With SCAN+rVV10, we obtain for monoclinic SnTe$_4$Tl$_2$Zn$_2$ (space group #12) (remark: doubtful: it includes the strain energy of another functional's geometry) a ΔH$_f$ of -0.28 eV/atom.

With WC, we obtain for monoclinic Ga$_2$N$_4$SnZn (space group #6) (remark: doubtful: it includes the strain energy of another functional's geometry) a ΔH$_f$ of -0.24 eV/atom.

With LDA, we obtain for monoclinic CsHfLi$_2$RbSe$_4$ (space group #3) an effective mass of electrons of 0.60 m0.

With PBEsol+D3(BJ), we obtain for orthorhombic AgAlO$_2$ (space group #33) (+4.5% uniaxial strain along [001], other dimensions held) a calculated min. direct gap of 0.871 eV.

Calculations on tetragonal AuGaSe$_2$ (space group #84) (+1% biaxial strain in the (110) plane) with LDA yield an E$_{strained}$ − E$_{unstrained}$ of 0.656 meV atom⁻¹ and an average in-plane stress (tensile positive) of 0.460 GPa.

With PBEsol, we obtain for Li2SnO3 (space group Cmc21) a ΔH$_f$ of -1.84 eV/atom.

With SevenNet-l3i5 (machine-learned potential), we obtain for MgMo2Pt3 (space group P4/mmm) a ΔH$_f$ of -0.44 eV/atom.

Calculations on monoclinic Ga$_2$O$_4$Sr (space group #5) with r2SCAN+D3(BJ) yield a calculated min. direct gap of 3.610 eV.

With r2SCAN, we obtain for monoclinic Cl$_2$HgSb$_2$Se$_2$ (space group #12) (remark: without LO-TO splitting) an ω$_{max}$(Γ) of 215 1/cm.

With HSE06, we obtain for rock-salt PbSe (space group Fm-3m) (+3.6% shear strain between [001] and [110]) a calculated E$_{gap}$ of 0.53 eV. Experimentally, unstrained PbSe (cubic, Fm-3m) has a band gap of 0.28 eV (298 K).

With PBEsol, we obtain for cubic F$_6$SnSr (space group #225) a mean atomic volume of 20.9 Å^3/atom.

Calculations on orthorhombic Au$_5$Cr (space group #65) with MACE-MPA-0 (machine-learned potential) yield a mean atomic volume of 17.8 Å^3/atom.

Calculations on rhombohedral Ge$_3$Mg$_2$S$_3$Se$_2$ (space group #166) with PET-MAD-S 1.6 (machine-learned potential) yield a mean atomic volume of 20.4 Å^3/atom.

Calculations on orthorhombic Si$_4$TaTi$_3$ (space group #25) with rSCAN yield an electronic DOS in a window of about ±0.2 eV centered on the Fermi energy of 0.425 states/eV per atom.

With DD-r2SCANH, we obtain for IBrCl2 (space group P-1) (at 8 GPa) a calculated min. direct gap of 2.512 eV.

Calculations on tetragonal Ga$_3$PSb$_2$ (space group #119) with r2SCAN yield a mass density of 5.195 g/cm^3, a mean nearest-neighbour (NN) spacing of 2.532 Å and an average nearest-neighbor distance around P (CN = 4) of 2.449 Å.

With PBEsol, we obtain for tetragonal Be$_2$Cd$_3$SeTe$_4$ (space group #119) a calculated min. direct gap of 0.921 eV.

Calculations on rhombohedral AlB$_2$GaO$_7$Sr (space group #146) with r2SCAN yield a mean atomic volume of 14.3 Å^3/atom.

With PET-OMat-S+D3(BJ) (machine-learned potential), we obtain for tetragonal AlAs$_3$Ga$_2$ (space group #119) (at 0.5 GPa) a Tr(κ$_L$)/3 at 300 K of 30.09 W/m·K, a phonon thermal conductivity κ$_{ph}$ in the plane normal to c at 300 K of 32.54 W/m·K, a c-axis lattice thermal conductivity at 300 K of 25.20 W/m·K and an average lattice thermal conductivity of the isotopically pure crystal at 300 K of 30.53 W/m·K.

Calculations on orthorhombic Si$_2$Ta (space group #70) (+6.75% shear strain between [100] and [001]) with PBEsol (remark: without LO-TO splitting) yield an ω$_{max}$(Γ) of 438 1/cm.

Calculations on tetragonal FeTi$_4$ (space group #87) (at 3 GPa) with HSE06 yield a lowest optical-branch frequency at the BZ center (negative for an imaginary mode) of -28.69 1/cm.

With r2SCAN, we obtain for rhombohedral Hf$_3$S (space group #167) a ΔH$_f$ of -0.70 eV/atom.

With PBEsol, we obtain for tetragonal IrRhW$_2$ (space group #123) a B$_0$ of 342 GPa.

Calculations on monoclinic LuNbO$_4$ (space group #13) with r2SCAN yield a mass density of 7.797 g/cm^3, a mean nearest-neighbour (NN) spacing of 1.960 Å, a lattice constant a of 5.050 Å, a b-axis lattice constant of 5.358 Å, a lattice parameter c of 5.246 Å and a conventional unit cell angle β of 95.30 degrees.